First-principles data

Q: What does r²SCAN+rVV10 with dielectric-dependent hybrid r²SCAN band edges give for GaP(110) covered by BeTe(110) (remark: this method missed its lab check)?
A: The conduction-band edge of the film above that of the substrate is 0.69 eV.

Q: What does r²SCAN+rVV10 give for Ge(110) covered by GaP(110) (remark: this method missed its lab check)?
A: The conduction-band edge of the film above that of the substrate is 0.38 eV.
In experiments on the interface of Ge with GaP, the conduction band offset is 0.77 eV (GaP's edge is the higher, (110) face, amorphous Ge on GaP(110), photoemission).

Q: What does r²SCAN+rVV10 give for CuGaTe₂(110) covered by AlSb(110) (remark: this method missed its lab check)?
A: The conduction-band edge of the film above that of the substrate is 0.50 eV.

Q: What does r²SCAN+rVV10 give for cubic ZnS(110) covered by CuAlSe₂(110) (remark: this method missed its lab check)?
A: The conduction-band edge of the film above that of the substrate is 0.13 eV.

Task: estimate the r²SCAN+rVV10 with dielectric-dependent hybrid r²SCAN band edges result for CuInS₂(110) covered by CuInSe₂(110) (remark: this method missed its lab check).
Answer: conduction-band edge of the film above that of the substrate -0.19 eV

Task: estimate the r²SCAN+rVV10 result for Ge(110) covered by AlAs(110) (remark: this method missed its lab check).
Answer: conduction-band edge of the film above that of the substrate 0.14 eV
In the lab, the interface of Ge with AlAs shows a conduction band offset of 0.67 eV (AlAs's edge is the higher, average over several interfaces, amorphous or crystalline Ge, photoemission).

Task: estimate the r²SCAN+rVV10 with HSE06 band edges result for GaAs(110) covered by Si(110) (remark: this method missed its lab check).
Answer: conduction-band edge of the film above that of the substrate -0.52 eV
As measured, the interface of Si with GaAs has a conduction band offset of 0.19 eV (in size, (110) face, amorphous Si on GaAs(110), photoemission).

Q: What does r²SCAN+rVV10 with dielectric-dependent hybrid r²SCAN band edges give for GaSb(110) covered by CuGaTe₂(110) (remark: this method missed its lab check)?
A: The conduction-band edge of the film above that of the substrate is 0.30 eV.

Q: What does hybrid DFT (HSE06) give for BeSe(110) covered by cubic ZnS(110) (remark: this method missed its lab check)?
A: The conduction-band edge of the film above that of the substrate is -0.51 eV.

Q: What does r²SCAN+rVV10 with HSE06 band edges give for ZnSe(110) covered by CuAlSe₂(110) (remark: this method missed its lab check)?
A: The conduction-band edge of the film above that of the substrate is 0.33 eV.

Task: estimate the hybrid DFT (HSE06) result for Si(100) covered by Ge(100), fit 2 (remark: this method missed its lab check).
Answer: conduction-band edge of the film above that of the substrate 0.30 eV
As measured, the interface of Si with Ge has a conduction band offset of 0.222 eV (in size, 298 K, n-Ge on p-Si heterojunction, capacitance-voltage).

Q: What does r²SCAN+rVV10 give for cubic CdS(100) covered by InAs(100), fit 2 (remark: this method missed its lab check)?
A: The conduction-band edge of the film above that of the substrate is -0.54 eV.